Computed values

r2SCAN+rVV10 run on hydrogen atom bound to the bare ruthenium(10-10) surface, adsorbate loading of 1.09 per nm² finished: shortest H-Ru bond length between adsorbate and surface = 1.85 Å